Computed values

- Li2PtAs (space group F-43m): r2SCAN atomic volume 13.7 A^3/atom
- MnNpF7 (space group Imma): r2SCAN+U atomic volume 18.9 A^3/atom